DFT results

gas-phase protolysis WH(CH3O)Cp2 + CH3OH → W(CH3O)2Cp2 + H2 by PW6B95-D3(BJ)//ωB97X-D3(BJ) (remark: the same calculation in ωB97M-V missed its lab check on activation energies) -> activation enthalpy at 298 K relative to the separated reactants on the singlet surface 214.4 kJ mol⁻¹
gas-phase oxidative addition Rh(acac)(cod) + CH4 → RhH(acac)(CH3)(cod), acac: acetylacetonate, cod: 1,5-cyclooctadiene by ωB97M-V//ωB97X-D3(BJ) (remark: this method missed its lab check on activation energies) -> activation enthalpy at 298 K relative to the separated reactants on the singlet surface 155.5 kJ mol⁻¹
gas-phase ligand exchange between CrO2Cl2 and SiH2I2 to form CrO2ClI and SiH2ClI by r2SCAN-D4//ωB97X-D3(BJ) (remark: not checked against measurements) -> activation enthalpy at 298 K relative to the separated reactants on the singlet surface 99.8 kJ mol⁻¹
homogeneous gas reaction Nb(CH3)3Cl2 + H → Nb(CH2)(CH3)2Cl2 + H2 (abstraction by H) by ωB97M-V//ωB97X-D3(BJ) (remark: this method missed its lab check on activation energies) -> H(TS) − H(separated reactants) at 298 K on the doublet (S = 1/2) surface 25.6 kJ mol⁻¹
the gas-phase protolysis Hf(CH3O)4 + CH3CH2OH → Hf(CH3CH2O)(CH3O)3 + CH3OH by PW6B95-D3(BJ)//ωB97X-D3(BJ) (remark: the same calculation in ωB97M-V missed its lab check on activation energies; the saddle lies below the separated products) -> activation enthalpy at 298 K relative to the separated reactants on the singlet surface -14.1 kJ mol⁻¹
gas-phase ligand exchange between Ti(CH3)Cl3 and SiH2Cl2 to form TiH(CH3)Cl2 and SiHCl3 by ωB97M-V//ωB97X-D3(BJ) (remark: not checked against measurements) -> activation enthalpy at 298 K relative to the separated reactants on the singlet surface 108.4 kJ mol⁻¹
gas-phase ligand exchange Mo(CH2CHCH2)Cp(CO)2 + SiH3N(CH3)2 → Mo(N(CH3)2)Cp(CO)2 + SiH3CH2CHCH2 by r2SCAN-D4//ωB97X-D3(BJ) (remark: not checked against measurements; a lower saddle may exist) -> activation enthalpy at 298 K relative to the separated reactants on the singlet surface 185.6 kJ mol⁻¹
the gas-phase ligand exchange WOF4 + Ga(CH3)3 → WO(CH3)F3 + Ga(CH3)2F by r2SCAN-D4//ωB97X-D3(BJ) (remark: not checked against measurements; a lower saddle may exist) -> activation enthalpy at 298 K relative to the separated reactants on the singlet surface 13.2 kJ mol⁻¹
gas-phase protolysis Rh(EtCp)(chd) + HI → Rh(chd)I + EtCpH, EtCpH: 1-ethylcyclopentadiene, chd: 1,3-cyclohexadiene by PW6B95-D3(BJ)//ωB97X-D3(BJ) (remark: the same calculation in ωB97M-V missed its lab check on activation energies; the saddle lies below the separated products) -> activation enthalpy at 298 K relative to the separated reactants on the singlet surface 44.9 kJ mol⁻¹
oxidative addition reaction IrH(CO)3 + HI → IrH2I(CO)3 in the gas phase by PW6B95-D3(BJ)//ωB97X-D3(BJ) (remark: the same calculation in ωB97M-V missed its lab check on activation energies) -> activation enthalpy at 298 K relative to the separated reactants on the singlet surface -23.8 kJ mol⁻¹
the gas-phase protolysis NiCl2 + CH3C(O)OH → Ni(CH3C(O)O)Cl + HCl by PW6B95-D3(BJ)//ωB97X-D3(BJ) (remark: the same calculation in ωB97M-V missed its lab check on activation energies; the saddle lies below the separated products) -> Δ‡H at 298 K (triplet PES, referenced to separated reactants) -33.1 kJ mol⁻¹
reaction of RuF5 with HI to form RuF4I and HF in the gas phase by ωB97M-V//ωB97X-D3(BJ) (remark: this method missed its lab check on activation energies) -> 298 K activation enthalpy along the spin-quartet route from the free reactants -51.2 kJ mol⁻¹